Simulation summary

With HSE06 hybrid DFT, we obtain for Au incorporated on the Rh sublattice ($\mathrm{Au_{Rh}}$) (next to 4 Rh, 8 Ti and 2 V) in monoclinic Rh5 Ti6 V1 in C2/m (1/15 substitution) a substitution energy of 2.04 eV.